the reaction TaHBr4* → TaBr4* + H* on Al-terminated Al3Ta(110); rev-vdW-DF2; length of the breaking Ta-H bond in the transition state: 2.44 Å; magnitude of the imaginary frequency at the transition state in the rigid-slab approximation: 585 cm^-1; q_ads(TS), net Bader charge: -2.26 e; ZPE difference between transition state and initial state: -0.05 eV
reaction TaH3Cp2* + H* → TaH2Cp2* + H2* on Si-terminated TaSi2(10-12); rev-vdW-DF2; length of the breaking Ta-H bond in the transition state: 2.19 Å; length of the forming H-H bond at the TS: 0.96 Å; magnitude of the imaginary frequency at the transition state in the rigid-slab approximation: 537 cm^-1; q_ads(TS), net Bader charge: -0.16 e; ZPE difference between transition state and initial state: -0.07 eV